compound; space group; system; theory; remark; ballistic conductance Gb with EF shifted by -0.2 eV [G₀]; ballistic conductance Gb with EF shifted by -0.1 eV [G₀]; ballistic conductance Gb with EF shifted by +0.1 eV [G₀]; ballistic conductance Gb with EF shifted by +0.2 eV [G₀]
OsSi; Pm-3m, #221; freestanding [100]-oriented nanowire, 0.47 nm in diameter,, 4 atoms per unit cell, composition Os2Si2, T = 300 K, transport along the wire axis; RPBE on rescaled r2SCAN geometries; "not checked against measurements; run without spin, though it may be magnetic"; 3.01; 3.23; 3.99; 4.02